DFT results

When trigonal Ba3CaSi2O8 in P-3m1 is calculated with r²SCAN, the mean Bader charge (Ba) is 1.60 e, the mean Bader charge (Ca) is 1.59 e, the mean Bader charge (Si) is 3.29 e and the mean Bader charge (O) is -1.62 e.
We ran r²SCAN on orthorhombic Ba3Zn9Al2 in Immm and found that its mean Bader charge (Ba) is 1.17 e, its mean Bader charge (Zn) is -0.50 e and its mean Bader charge (Al) is 0.51 e.
When monoclinic La3AuIn3 in C2/m is calculated with r²SCAN, the mean Bader charge (La) is 1.40 e, the mean Bader charge (Au) is -1.41 e and the mean Bader charge (In) is -0.93 e.
When rhombohedral CuPdF6 in R-3 is calculated with r²SCAN, the mean Bader charge (Cu) is 1.55 e, the mean Bader charge (Pd) is 1.88 e and the mean Bader charge (F) is -0.57 e.